{"compound": "Ga4Ge2SeTe", "space_group": "I-4, No. 82", "method": "MS-PBEl", "ΔE_mix vs. I-42d Ga2GeTe and I-42d Ga2GeSe [meV/atom]": 7.007}